DFT results

The recoil ejection of SiHCl2 from the surface of hydrogen-terminated silicon (110) surface (one H per topmost atom) after uptake of 4.8 HCl per square nanometer (4.862 eV of recoil energy imparted along the outward normal to the entire SiHCl2 moiety, attached via 1 Si–Si bond with its Si lying 1.91 Å beneath the topmost atom, 1.25 nm² simulation cell, 0 K, single run) was studied in r2SCAN molecular dynamics (remark: may be off, as the trajectory didn't conserve energy well), where its normal kinetic energy of SiHCl2 at 18.39 fs equals 4.30 eV, its normal kinetic energy of SiHCl2 at 35.99 fs equals 3.42 eV, its normal kinetic energy of SiHCl2 at 55.79 fs equals 2.49 eV, its normal kinetic energy of SiHCl2 at 82.19 fs equals 1.51 eV, its normal kinetic energy of SiHCl2 at 117.39 fs equals 0.61 eV and its normal kinetic energy of SiHCl2 at 299.99 fs equals 0.00 eV.